* MgIn2GeO6 [#148]: BLYP (remark: doubtful: it includes the strain energy of another functional's geometry) E_f -1.68 eV per atom
* BeCdZn2Te4 [#115]: HSE06 (remark: doubtful: it includes the strain energy of another functional's geometry) E_f -0.54 eV per atom
* Sc2In2AlN5 [#160]: HSE06 E_f -0.90 eV per atom
* Cu3BiSe4 [C2/m]: r2SCAN E_f -0.16 eV per atom
* Ag5AuIn2 [#139]: r2SCAN E_f -0.07 eV per atom
* ReRh2 [#71]: MS-PBEl E_f -0.13 eV per atom
* ZrTiV2S8 [#12]: r2SCAN+D3(BJ) E_f -1.36 eV per atom
* Sr2Mn2OTe2F2 [#139]: r2SCAN E_f -2.41 eV per atom
* ScCu2Zn [Fm-3m]: r2SCAN+D3(BJ)-ATM+SOC E_f -0.27 eV per atom
* FrCsPb2F6 [#225]: r2SCAN E_f -2.69 eV per atom
* MgPt2In [#25]: PET-OMat-S (machine-learned potential) E_f -0.64 eV per atom
* In2Ga2N3As [#156]: PET-MAD-S 1.6 (machine-learned potential) E_f -0.20 eV per atom
* Sc5Nb2O12 [#12]: r2SCAN+D3(BJ) E_f -3.48 eV per atom
* TiV6Ga [#38]: r2SCAN E_f -0.10 eV per atom
* ZrAu3 [#139]: PBEsol E_f -0.50 eV per atom
* AgHg2InSe3S [Cm]: HSE06 E_f -0.42 eV per atom
* Mg2Zr2Au2AgZn [#115]: HSE06 E_f -0.43 eV per atom
* SrIr3Ga2 [P6/mmm]: PET-OMAD-S (machine-learned potential) E_f -0.46 eV per atom
* Zn3InGaSe6 [#160]: LDA (remark: doubtful: the cells may differ in a second way, such as a distortion that only some of them made, so their differences needn't come from the stated change) E_f -0.51 eV per atom
* InGaY4P6 [#8]: MACE-MPA-0 (machine-learned potential) E_f -0.87 eV per atom
* Ag5Cu [P-3m1]: HSE06 E_f 0.04 eV per atom
* La2Ir [#164]: PBEsol E_f -0.51 eV per atom
* TaWRu4 [#65]: AM05 (remark: doubtful: it includes the strain energy of another functional's geometry) E_f 0.17 eV per atom
* HfSnSe3Te [P3m1]: rVV10 E_f -0.66 eV per atom
* Mg3Ru [P63/mmc]: LDA E_f 0.05 eV per atom
* BaMg2SbBi [P3m1]: WC E_f -0.75 eV per atom
* In4GaAl3As8 [I-4m2]: PBEsol E_f -0.29 eV per atom
* Ni2CuAl2 [#156]: r2SCAN+rVV10 E_f -0.35 eV per atom
* Ta4C2PS [#187]: r2SCAN E_f -0.85 eV per atom
* LaZr2N3 [I4/mmm]: MACE-MPA-0 (machine-learned potential) E_f -1.46 eV per atom
* MgLaAgSiGe [#20]: r2SCAN+SOC E_f -0.54 eV per atom
* In2IClBr4 [#1]: MS0 (remark: doubtful: it includes the strain energy of another functional's geometry) E_f -0.94 eV per atom